Simulation summary

ZnTe (F-43m), Ta on Zn's site by r2SCAN+rVV10 => distance between Ta and its nearest neighbor Zn in the -1 charge state 2.61 Å, displacement of Ta from the lattice site in charge state -1 0.41 Å